First-principles data

Cr₂Ti [#227], Hf_Ti, site fraction 1/8 | HISS | average DOS within approximately ±0.4 eV of the Fermi level: 0.373 states/eV per atom
FeGeNb [#62] | LDA | average DOS within approximately ±0.4 eV of the Fermi level: 0.805 states/eV per atom
Au₃GaSr₂ [#25], Si_Ga, site fraction 1/4 | HSE06 | average DOS within approximately ±0.4 eV of the Fermi level: 0.423 states/eV per atom
BaCoGa₄ [#51], Ni_Co, site fraction 1/4 | PBEsol | average DOS within approximately ±0.4 eV of the Fermi level: 0.423 states/eV per atom
Al₅N₄P [#119], neutral Va_Al (site 3 of 3), 50-site supercell | rMS-RPBEl | average DOS within approximately ±0.4 eV of the Fermi level: 0.150 states/eV per atom
Ga₂PdY₂ [#12], Zn_Ga (4-fold site), 25% Zn-doped | HISS | average DOS within approximately ±0.4 eV of the Fermi level: 0.510 states/eV per atom
Ag₂Mg₆Rh [#164], neutral Oᵢ, 36-site supercell | r2SCAN+D3(BJ) | average DOS within approximately ±0.4 eV of the Fermi level: 0.334 states/eV per atom
Au3Ag2In3 [C2/m] | HSE06 | average DOS within approximately ±0.4 eV of the Fermi level: 0.260 states/eV per atom
B₄UW [#65] | HSE06 | average DOS within approximately ±0.4 eV of the Fermi level: 0.264 states/eV per atom | spin polarisation near the Fermi level: -7.95 %
Al₃MnSc₃Si₂ [#157] | HISS (remark: not the ground state) | average DOS within approximately ±0.4 eV of the Fermi level: 0.359 states/eV per atom | spin polarisation near the Fermi level: -9.99 % | maximum spin magnetic moment on a single atom: 3.632 μ_B
AuPd₃Te₈ [#12] | r2SCAN+SOC | average DOS within approximately ±0.4 eV of the Fermi level: 0.484 states/eV per atom
yttrium hexaboride [#221], K_Y, site fraction 1/4 | WC | average DOS within approximately ±0.4 eV of the Fermi level: 0.088 states/eV per atom
VRuMo2O10 [P4] | r2SCAN | average DOS within approximately ±0.4 eV of the Fermi level: 0.191 states/eV per atom | spin polarisation near the Fermi level: 48.13 % | maximum spin magnetic moment on a single atom: 0.692 μ_B
Hf₁₀In₃Sb₃ [#189], Zn_In, site fraction 1/6 | SCAN+rVV10 | average DOS within approximately ±0.4 eV of the Fermi level: 0.583 states/eV per atom
Cu₄HfSi₄Ti₂ [#44] | PBEsol | average DOS within approximately ±0.4 eV of the Fermi level: 0.510 states/eV per atom | mixing energy relative to Hf₃Cu₄Si₄ and Ti₃Cu₄Si₄ in the Immm structure: 10.31 meV/atom
CoPt₆Sn [#123] | PBEsol | average DOS within approximately ±0.4 eV of the Fermi level: 1.005 states/eV per atom | maximum spin magnetic moment on a single atom: 2.203 μ_B